DFT results

CuIn2 in Fm-3m / r2SCAN / g(E_F) 0.32 per eV per atom